Calculated properties

Bi2 O1 Sr4 (I4mm), interstitial silver atom (Agᵢ)
functional: a hydrogen-like model (on r2SCAN+rVV10's band mass)
remark: a hydrogen-like estimate
defect's donor level by HSE06, below the conduction-band bottom: 0.01 eV
defect's deepest level by HSE06, from the nearer band edge: 0.01 eV

Ni9 O10(103̄) surface (P1̄)
functional: learned potential, on a structure that it relaxed and DFT didn't
adsorption energy of H by a learned potential, on a structure that it relaxed and DFT didn't: -1.58 eV
adsorption energy of CH3 by a learned potential, on a structure that it relaxed and DFT didn't: -0.11 eV
adsorption energy of H less that of CH3 by a learned potential, on a structure that it relaxed and DFT didn't: -1.47 eV

N7 Zr8 (P4/mmm), spin-restricted
functional: DFT-r2SCAN
volume: 13 Å³/atom

Cs3 Sn1 Te3 (C2/c)
functional: r2SCAN+rVV10
energy of formation: -1.1 eV/atom